First-principles data

[LDA] wz-AlN with a cation-site Y concentration of 4.17%, fully relaxed, single Al46Y2N48 SQS, single domain (remark: not checked against measurements): C11 = 371 GPa, C12 = 143 GPa, C13 = 118 GPa, C33 = 341 GPa, C44 = 108 GPa
[LDA] wz-Al0.67Sc0.33N with a cation-site La concentration of 16.7%, (0001) film, equibiaxial strain -1%, one SQS realization (Al24Sc16La8N48), single polarization domain (remark: not checked against measurements): C11 = 204 GPa, C12 = 131 GPa, C13 = 120 GPa, C33 = 196 GPa, C44 = 64 GPa
[PBEsol] wurtzite AlN with Ca on 8.33% of the cation sites and Zr on 8.33% of the cation sites, (0001) film at -3% biaxial strain, one quasi-random Al40Ca4Zr4N48 cell, single domain (remark: not checked against measurements): C11 = 338 GPa, C12 = 162 GPa, C13 = 122 GPa, C33 = 336 GPa, C44 = 74 GPa
[r²SCAN+rVV10] (Mg, Zr)-codoped w-AlN with Mg on 8.33% and Zr on 8.33% of cation sites, (0001) film, equibiaxial strain -3%, one SQS realization (Al40Mg4Zr4N48), single polarization domain (remark: not checked against measurements): C11 = 397 GPa, C12 = 179 GPa, C13 = 122 GPa, C33 = 385 GPa, C44 = 89 GPa
[r²SCAN+rVV10] ZrO2 (polar orthorhombic Pca2₁) doped with La on 6.25% of the cation sublattice and charge-balanced by vacancies on 1.56% of O sites, no applied stress, random alloy modelled by one Zr30La2O63 SQS, single-domain, axis convention: 1 the longest axis, 3 parallel to P on the fluorite-referenced branch (remark: not checked against measurements): C11 = 340 GPa, C22 = 351 GPa, C33 = 351 GPa, C23 = 120 GPa, C13 = 106 GPa, C12 = 133 GPa
[r²SCAN+rVV10] (Zn, Ta)-codoped w-AlN with Zn on 33.3% and Ta on 16.7% of cation sites, fully relaxed, single Al24Zn16Ta8N48 SQS, single domain (remark: not checked against measurements; linear only in small strains): C11 = 289 GPa, C12 = 130 GPa, C13 = 110 GPa, C33 = 227 GPa, C44 = 81 GPa
[PBEsol] Hf0.5Zr0.5O2 (polar orthorhombic Pca2₁) doped with Sc on 6.25% of the cation sublattice and charge-balanced by vacancies on 1.56% of O sites, (001) thin film under +3% epitaxial strain, equal biaxial, one Hf15Zr15Sc2O63 SQS supercell, single-domain, Cartesian 1 along the longest lattice vector of the polar cell, 3 along +P with fluorite as the zero of polarization (remark: not checked against measurements): C11 = 167 GPa, C22 = 324 GPa, C33 = 321 GPa, C23 = 95 GPa, C13 = 49 GPa, C12 = 33 GPa
[r²SCAN+rVV10] polar Pca2₁ phase of ZrO2 with 6.25 cat.% Ba and 6.25 cat.% W, no applied stress, random alloy modelled by one Zr28Ba2W2O64 SQS, single-domain, axis convention: 1 the longest axis, 3 parallel to P on the fluorite-referenced branch (remark: not checked against measurements): C11 = 248 GPa, C22 = 308 GPa, C33 = 312 GPa, C23 = 119 GPa, C13 = 75 GPa, C12 = 99 GPa
[r²SCAN+rVV10] polar Pca2₁ phase of HfO2 with 9.38 cat.% Sc and 9.38 cat.% P, no applied stress, random alloy modelled by one Hf26Sc3P3O64 SQS, single-domain, axis convention: 1 the longest axis, 3 parallel to P on the fluorite-referenced branch (remark: not checked against measurements): C11 = 265 GPa, C22 = 295 GPa, C33 = 328 GPa, C23 = 124 GPa, C13 = 85 GPa, C12 = 91 GPa
[PBEsol] wurtzite GaN alloyed with Sc at 25% of cation sites, with Sc filling contiguous (0001) planes in turn, monodomain state, Ga36Sc12N48 cell at its equilibrium lattice parameters (remark: not checked against measurements): C11 = 297 GPa, C12 = 117 GPa, C13 = 104 GPa, C33 = 304 GPa, C44 = 50 GPa
[r²SCAN] wurtzite Al0.75Sc0.25N with O on 6.25% of the anion sites and compensating vacancies on 2.08% of the cation sites, stress-free, one quasi-random Al35Sc12N45O3 cell, single domain (remark: not checked against measurements): C11 = 316 GPa, C12 = 142 GPa, C13 = 118 GPa, C33 = 253 GPa, C44 = 101 GPa
[r²SCAN+rVV10] wz-GaN with a cation-site Lu concentration of 8.33%, (0001) film, equibiaxial strain -3%, one SQS realization (Ga44Lu4N48), single polarization domain (remark: not checked against measurements): C11 = 372 GPa, C12 = 174 GPa, C13 = 124 GPa, C33 = 409 GPa, C44 = 77 GPa
[r²SCAN+rVV10] HfO2 (polar orthorhombic Pca2₁) doped with Pb on 9.38% of the cation sublattice and charge-balanced by vacancies on 4.69% of O sites, no applied stress, random alloy modelled by one Hf29Pb3O61 SQS, single-domain, axis convention: 1 the longest axis, 3 parallel to P on the fluorite-referenced branch (remark: not checked against measurements): C11 = 313 GPa, C22 = 307 GPa, C33 = 327 GPa, C23 = 97 GPa, C13 = 83 GPa, C12 = 103 GPa
[PBEsol] (Mg, Ta)-codoped w-GaN with Mg on 4.17% and Ta on 2.08% of cation sites, fully relaxed, single Ga45Mg2TaN48 SQS, single domain (remark: not checked against measurements): C11 = 329 GPa, C12 = 126 GPa, C13 = 95 GPa, C33 = 356 GPa, C44 = 87 GPa
[r²SCAN+rVV10] Hf0.5Zr0.5O2 (polar orthorhombic Pca2₁) doped with Ca on 3.12% of the cation sublattice and charge-balanced by vacancies on 1.56% of O sites, (111) thin film under -3% epitaxial strain, equal biaxial, one Zr16Hf15CaO63 SQS supercell, single-domain, Cartesian 1 along the longest lattice vector of the polar cell, 3 along +P with fluorite as the zero of polarization (remark: not checked against measurements): C11 = 434 GPa, C22 = 405 GPa, C33 = 382 GPa, C23 = 135 GPa, C13 = 149 GPa, C12 = 186 GPa
[LDA] Zr-substituted Pca2₁ HfO2, 50% of cation sites, no applied stress, random alloy modelled by one Hf16Zr16O64 SQS, single-domain, axis convention: 1 the longest axis, 3 parallel to P on the fluorite-referenced branch (remark: not checked against measurements): C11 = 419 GPa, C22 = 407 GPa, C33 = 388 GPa, C23 = 137 GPa, C13 = 133 GPa, C12 = 171 GPa
[HSE06] polar Pca2₁ phase of Hf0.5Zr0.5O2 with 3.12 cat.% Sc and 3.12 cat.% Ta, no applied stress, random alloy modelled by one Hf15Zr15ScTaO64 SQS, single-domain, axis convention: 1 the longest axis, 3 parallel to P on the fluorite-referenced branch (remark: not checked against measurements): C11 = 359 GPa, C22 = 412 GPa, C33 = 403 GPa, C23 = 131 GPa, C13 = 100 GPa, C12 = 137 GPa
[r²SCAN+rVV10] wurtzite Al0.67Sc0.33N with Gd on 8.33% of the cation sites, stress-free, one quasi-random Al28Sc16Gd4N48 cell, single domain (remark: not checked against measurements): C11 = 273 GPa, C12 = 146 GPa, C13 = 131 GPa, C33 = 201 GPa, C44 = 92 GPa
[HSE06] wurtzite GaN with Mg on 8.33% of the cation sites and Ti on 8.33% of the cation sites, stress-free, one quasi-random Ga40Mg4Ti4N48 cell, single domain (remark: not checked against measurements): C11 = 336 GPa, C12 = 133 GPa, C13 = 103 GPa, C33 = 341 GPa, C44 = 91 GPa
[r²SCAN+rVV10] wurtzite ZnO with Na on 4.17% of the cation sites and Y on 4.17% of the cation sites, stress-free, one quasi-random Zn44Na2Y2O48 cell, single domain (remark: not checked against measurements): C11 = 195 GPa, C12 = 127 GPa, C13 = 113 GPa, C33 = 186 GPa, C44 = 35 GPa
[r²SCAN+rVV10] wurtzite GaN with Y on 41.7% of the cation sites, stress-free, one quasi-random Ga28Y20N48 cell, single domain (remark: not checked against measurements): C11 = 213 GPa, C12 = 122 GPa, C13 = 118 GPa, C33 = 185 GPa, C44 = 57 GPa
[PBEsol] wz-Al0.75Sc0.25N with a cation-site La concentration of 4.17%, fully relaxed, single Al34Sc12La2N48 SQS, single domain (remark: not checked against measurements): C11 = 285 GPa, C12 = 140 GPa, C13 = 122 GPa, C33 = 228 GPa, C44 = 86 GPa
[PBEsol] polar orthorhombic (Pca21) ZrO2 with Sn on 6.25% of the cation sites and uncompensated vacancies on 1.56% of the O sites, stress-free, one quasi-random Zr30Sn2O63 cell, single domain, axis 1 the long one and 3 along the polarization as counted from fluorite (remark: not checked against measurements): C11 = 330 GPa, C22 = 347 GPa, C33 = 343 GPa, C23 = 115 GPa, C13 = 95 GPa, C12 = 126 GPa
[LDA] polar orthorhombic (Pca21) ZrO2, (111) film at -1% biaxial strain, single domain, axis 1 the long one and 3 along the polarization as counted from fluorite (remark: not checked against measurements): C11 = 427 GPa, C22 = 400 GPa, C33 = 370 GPa, C23 = 137 GPa, C13 = 139 GPa, C12 = 182 GPa